Computed values

- BaY2O4 (space group Pnma): r2SCAN meta-GGA lattice thermal conductivity along a at 600 K by the Boltzmann equation in r2SCAN 2.15 W/(m K), lattice thermal conductivity along b at 600 K by the Boltzmann equation in r2SCAN 4.29 W/(m K), lattice thermal conductivity along c at 600 K by the Boltzmann equation in r2SCAN 1.85 W/(m K), free path beyond which half of the heat is carried at 600 K by the Boltzmann equation in r2SCAN 14.0 nm, mean lattice thermal conductivity with one isotope of each element at 600 K by the Boltzmann equation in r2SCAN 2.77 W/(m K), share of the heat-carrying phonons' scattering that is by four-phonon collisions at 600 K by the Boltzmann equation in r2SCAN 9.0 %
- SrAl$_{4}$O$_{7}$ (space group C2/c): r2SCAN meta-GGA lattice thermal conductivity along a at 600 K by the Boltzmann equation in r2SCAN 3.90 W/(m K), lattice thermal conductivity along b at 600 K by the Boltzmann equation in r2SCAN 3.83 W/(m K), lattice thermal conductivity along c at 600 K by the Boltzmann equation in r2SCAN 5.87 W/(m K), free path beyond which half of the heat is carried at 600 K by the Boltzmann equation in r2SCAN 18.8 nm, mean lattice thermal conductivity with one isotope of each element at 600 K by the Boltzmann equation in r2SCAN 4.56 W/(m K), share of the heat-carrying phonons' scattering that is by four-phonon collisions at 600 K by the Boltzmann equation in r2SCAN 10.8 %
- SrDy$_{2}$O$_{4}$ (space group Fd$\bar{3}$m): r2SCAN meta-GGA lattice thermal conductivity along a at 600 K by the Boltzmann equation in r2SCAN 6.08 W/(m K), lattice thermal conductivity along b at 600 K by the Boltzmann equation in r2SCAN 6.08 W/(m K), lattice thermal conductivity along c at 600 K by the Boltzmann equation in r2SCAN 6.08 W/(m K), free path beyond which half of the heat is carried at 600 K by the Boltzmann equation in r2SCAN 63.0 nm, mean lattice thermal conductivity with one isotope of each element at 600 K by the Boltzmann equation in r2SCAN 6.11 W/(m K), share of the heat-carrying phonons' scattering that is by four-phonon collisions at 600 K by the Boltzmann equation in r2SCAN 7.0 %
- Ca2Zr3O8 (space group C2/m): r2SCAN meta-GGA lattice thermal conductivity along a at 600 K by the Boltzmann equation in r2SCAN 2.54 W/(m K), lattice thermal conductivity along b at 600 K by the Boltzmann equation in r2SCAN 3.57 W/(m K), lattice thermal conductivity along c at 600 K by the Boltzmann equation in r2SCAN 3.78 W/(m K), free path beyond which half of the heat is carried at 600 K by the Boltzmann equation in r2SCAN 18.8 nm, mean lattice thermal conductivity with one isotope of each element at 600 K by the Boltzmann equation in r2SCAN 3.26 W/(m K), share of the heat-carrying phonons' scattering that is by four-phonon collisions at 600 K by the Boltzmann equation in r2SCAN 7.9 %
- tetragonal LaVO$_{4}$: r2SCAN meta-GGA lattice thermal conductivity along a at 600 K by the Boltzmann equation in r2SCAN 3.53 W/(m K), lattice thermal conductivity along b at 600 K by the Boltzmann equation in r2SCAN 3.53 W/(m K), lattice thermal conductivity along c at 600 K by the Boltzmann equation in r2SCAN 5.01 W/(m K), free path beyond which half of the heat is carried at 600 K by the Boltzmann equation in r2SCAN 15.5 nm, mean lattice thermal conductivity with one isotope of each element at 600 K by the Boltzmann equation in r2SCAN 4.03 W/(m K), share of the heat-carrying phonons' scattering that is by four-phonon collisions at 600 K by the Boltzmann equation in r2SCAN 14.0 %
- Ca$_{6}$ZrO$_{8}$ (space group Fm$\bar{3}$m): r2SCAN meta-GGA lattice thermal conductivity along a at 600 K by the Boltzmann equation in r2SCAN 3.75 W/(m K), lattice thermal conductivity along b at 600 K by the Boltzmann equation in r2SCAN 3.75 W/(m K), lattice thermal conductivity along c at 600 K by the Boltzmann equation in r2SCAN 3.75 W/(m K), free path beyond which half of the heat is carried at 600 K by the Boltzmann equation in r2SCAN 27.6 nm, mean lattice thermal conductivity with one isotope of each element at 600 K by the Boltzmann equation in r2SCAN 3.77 W/(m K), share of the heat-carrying phonons' scattering that is by four-phonon collisions at 600 K by the Boltzmann equation in r2SCAN 8.7 %
- calcium ferrite-type CaAl$_{2}$O$_{4}$ (space group Pnma): r2SCAN meta-GGA lattice thermal conductivity along a at 600 K by the Boltzmann equation in r2SCAN 5.31 W/(m K), lattice thermal conductivity along b at 600 K by the Boltzmann equation in r2SCAN 10.53 W/(m K), lattice thermal conductivity along c at 600 K by the Boltzmann equation in r2SCAN 4.94 W/(m K), free path beyond which half of the heat is carried at 600 K by the Boltzmann equation in r2SCAN 6.8 nm, mean lattice thermal conductivity with one isotope of each element at 600 K by the Boltzmann equation in r2SCAN 6.96 W/(m K), share of the heat-carrying phonons' scattering that is by four-phonon collisions at 600 K by the Boltzmann equation in r2SCAN 7.3 %
- Mg$_{3}$V$_{2}$O$_{8}$ (space group Cmce): r2SCAN meta-GGA lattice thermal conductivity along a at 600 K by the Boltzmann equation in r2SCAN 4.72 W/(m K), lattice thermal conductivity along b at 600 K by the Boltzmann equation in r2SCAN 4.33 W/(m K), lattice thermal conductivity along c at 600 K by the Boltzmann equation in r2SCAN 5.23 W/(m K), free path beyond which half of the heat is carried at 600 K by the Boltzmann equation in r2SCAN 17.6 nm, mean lattice thermal conductivity with one isotope of each element at 600 K by the Boltzmann equation in r2SCAN 4.77 W/(m K), share of the heat-carrying phonons' scattering that is by four-phonon collisions at 600 K by the Boltzmann equation in r2SCAN 7.4 %
- Y$_{4}$Zr$_{3}$O$_{12}$ (space group P$\bar{1}$): r2SCAN meta-GGA lattice thermal conductivity along a at 600 K by the Boltzmann equation in r2SCAN 3.37 W/(m K), lattice thermal conductivity along b at 600 K by the Boltzmann equation in r2SCAN 3.86 W/(m K), lattice thermal conductivity along c at 600 K by the Boltzmann equation in r2SCAN 3.01 W/(m K), free path beyond which half of the heat is carried at 600 K by the Boltzmann equation in r2SCAN 24.4 nm, mean lattice thermal conductivity with one isotope of each element at 600 K by the Boltzmann equation in r2SCAN 3.45 W/(m K), share of the heat-carrying phonons' scattering that is by four-phonon collisions at 600 K by the Boltzmann equation in r2SCAN 7.3 %